First-principles data

Formula, Space group, System, Theory, Remark, Result
yttrium indium selenide Y₄In₅Se₃, No. 12, -, PBEsol, -, computed energy gap 0.00 eV
CsTeSe₃(001) surface, No. 14, 13.1 Å thick film, r2SCAN+D3(BJ), -, EA 3.07 eV
HfZrCS, No. 187, "neutral S vacancy (next to 6 Zr), supercell size: 32 atoms, reference: pure elements", r2SCAN+SOC, -, ΔEf 4.53 eV
Rb4PtAs2, R-3m, "(11-20) surface, 11.6 Å film", MS-B86bl, -, electron work function 1.83 eV
Li2PbGeSe4, I-42m, -, optPBE-vdW, -, hole effective mass mh* harmonically averaged over directions 0.561 m_0
zirconium niobium silicide Zr₂NbSi₂, No. 127, "Mn-on-Nb substitution, 1-in-6 replacement", r2SCAN, -, substitutional energy 0.78 eV
rock-salt SnSe, Fm-3m, "Te substituting for Sn, 1 in 16", r2SCAN, doubtful, substitutional energy 1.55 eV
strontium titanium oxide Sr₂Ti₃O₈, No. 12, -, r2SCAN, -, unit-cell edge length a 11.72 angstrom; b-axis lattice constant 6.138 angstrom; unit-cell parameter c 5.120 angstrom
TaW4Ge2Si8, I4/mmm, -, r2SCAN, -, unit-cell edge length a 3.240 angstrom; unit-cell parameter c 39.79 angstrom
Ti-Co-Al compound TiCo₂Al₂, No. 160, -, vdW-DF2, -, electronic DOS in a window of about ±0.4 eV centered on the Fermi energy 0.973 states/eV per atom; electron spin polarization in an energy window around EF -16.92 %; largest single-site spin moment (m_max) 0.713 μ_B
TiFeCoSn, F-43m, -, PBEsol, -, E_form -0.37 eV/atom
indium cobalt antimonide InCoSb, No. 216, "neutral In vacancy, supercell size: 24 atoms, reference: pure elements", PBEsol, -, ΔEf 1.50 eV
Hf3Zn2, P4/mmm, "(101) surface, 12.7 Å film", WC, doubtful: it includes the strain energy of another functional's geometry, specific surface energy 2.31 J m-2
WPt2Ge3, Pmc21, "(110) surface, 10.1 Å film", HSE12s, -, electronic DOS in a window of about ±0.2 eV centered on the Fermi energy 0.302 states/eV per atom
Fe-Co-Ni compound Fe₂CoNi₃, No. 164, "(112̄0) face, 3.7 Å thick film", r2SCAN, -, magnetic moment per atom 1.76 μB per atom
Mg2Sc6O, Fm-3m, "(111) surface, 20.8 Å film", HSE06, -, electronic DOS in a window of about ±0.2 eV centered on the Fermi energy 0.650 states/eV per atom
Cs₂Cd₂SPo₂, No. 12, -, r2SCAN+rVV10, -, hole effective mass mh* harmonically averaged over directions 0.425 m_0
Ba2CuGeSi2, Fmmm, "neutral Ge-on-Si antisite, 24-atom cell", HSE06, -, electronic DOS in a window of about ±0.4 eV centered on the Fermi energy 0.212 states/eV per atom
magnesium lanthanum germanide Mg₆La₂Ge₃, No. 189, "(101̄0) face, 14.2 Å thick film", r2SCAN, -, specific surface energy 1.01 J m-2
Mg-Nb-Ga compound MgNbGa₂, No. 123, -, HISS, -, electronic DOS in a window of about ±0.4 eV centered on the Fermi energy 0.350 states/eV per atom
Ba2HgSbBi, Cmc21, "(100) surface, 9.8 Å film", r2SCAN, -, specific surface energy 0.54 J m-2
sodium silver fluoride NaAgF₂, No. 194, -, PBEsol+D3(BJ), -, computed largest energy gap near the Fermi level 1.404 eV; computed energy gap between occupied and unoccupied states 1.404 eV
Ag-Cu compound AgCu₃, No. 123, "(110) face, 5.7 Å thick film", HSE06, -, electronic DOS in a window of about ±0.2 eV centered on the Fermi energy 0.280 states/eV per atom
TaTi5O12, C2/m, "neutral O vacancy (site 2 of 5), 36-atom cell", GFN1-xTB (tight binding), -, electronic DOS in a window of about ±0.4 eV centered on the Fermi energy 0.982 states/eV per atom
NbWS₂Se₂, No. 156, "I-on-Se substitution (site 3 of 4), 1-in-16 replacement", rVV10, -, electronic DOS in a window of about ±0.4 eV centered on the Fermi energy 0.366 states/eV per atom
scandium palladium silicide ScPdSi, No. 157, -, HSE06, -, electronic DOS in a window of about ±0.4 eV centered on the Fermi energy 0.399 states/eV per atom
ordered Cs₀.₅Rb₀.₅VN₂, No. 216, -, PBEsol, doubtful, E_form -0.88 eV/atom
copper phosphide Cu₅P₂, No. 72, "(010) face, 11.1 Å thick film", PBEsol, -, electron work function 4.56 eV
Sc-Ni compound ScNi₅, No. 191, -, vdW-DF-cx, -, magnetic moment per atom 0.21 μB per atom
Ag-Sn compound AgSn₅, No. 65, "(100) face, 5.0 Å thick film", r2SCAN, -, specific surface energy 0.20 J m-2
vanadium tin sulfide VSn₂S₆, No. 148, -, rVV10, -, stiffness matrix element C33 35.75 GPa; stiffness matrix element C44 10.49 GPa; Hill-averaged Poisson ratio 0.285
Mg-Sc-Hf compound MgScHf, No. 129, "(100) face, 6.3 Å thick film", HSE06, doubtful, electronic DOS in a window of about ±0.2 eV centered on the Fermi energy 0.893 states/eV per atom